DFT results

Compound & Space group & System & Theory & Density of states within about 0.4 eV of the Fermi energy [states/eV per atom] \\
\hline
ordered InP$_{0.5}$Sb$_{0.5}$ & P3m1 & germanium substitutional on phosphorus, 1 of 9 replaced & HSE06 & 0.127 \\